We ran DD-r2SCAN on In on Hf's site next to interstitial H in monoclinic HfO2 in P21/c (in its lowest form at each charge) (remark: not checked against measurements) and found that its (+1/0) defect level above the top of the valence band is 0.82 eV, its pressure derivative of the (+1/0) level position above the valence-band maximum is -3 meV/GPa and its d[EC − ε(+1/0)]/dP is 10 meV/GPa.